Q: What does MS-B86bl give for triclinic C₂₃H₁₂F₃NO₆Se₄ (P1̄)?
A: The hole eff. mass (directional harmonic avg.) is 3.331 m_e.

Q: What does r2SCAN+rVV10 give for trigonal TiSnPtSe₆ (P312)?
A: The volume per atom is 24.3 Å^3/atom.

Task: estimate the PBEsol+SOC result for orthorhombic Co₅Zn₃ (Cmmm).
Answer: near-Fermi-level density of states (DOS, window half-width ≈ 0.2 eV) 1.351 states/eV per atom, max. atomic spin moment m_s 1.585 Bohr magnetons and max. abs. orbital moment on a single atom 0.090 Bohr magnetons

Task: estimate the PBEsol result for monoclinic Ca₂Pd₂GaSn₃ (Cm).
Answer: near-Fermi-level density of states (DOS, window half-width ≈ 0.2 eV) 0.368 states/eV per atom

Task: estimate the LDA result for ScMnPd6 (P4/mmm).
Answer: bulk modulus B 194 GPa

Q: What does HSE06 give for orthorhombic Cu₄InGaAl₂S₈ (Amm2) (-2% uniaxial deformation along [100])?
A: The calculated energy band gap is 2.01 eV.

Q: What does revTPSS give for orthorhombic indium(I) selenide (Pnnm) (at 8 GPa)?
A: The calculated energy band gap is 0.00 eV.

Q: What does LDA give for tetragonal tungsten diarsenide (I4/mcm)?
A: The near-Fermi-level density of states (DOS, window half-width ≈ 0.2 eV) is 0.625 states/eV per atom.

Task: estimate the OFR2 result for Ir7Sn (Fm-3m) (on the lattice of Pt7Sn).
Answer: near-Fermi-level density of states (DOS, window half-width ≈ 0.2 eV) 0.891 states/eV per atom

Task: estimate the rMS-RPBEl result for tetragonal HfZr₄Hg (P4/mmm).
Answer: formation energy from the elements -0.11 eV atom⁻¹

Task: estimate the HSE06 result for orthorhombic UWB₄ (Cmmm) (remark: doubtful).
Answer: max. atomic spin moment m_s 1.647 Bohr magnetons

Task: estimate the r2SCAN result for rhombohedral NiAg₂Mn₂O₆ (R3) (remark: doubtful).
Answer: hole eff. mass (directional harmonic avg.) 4.606 m_e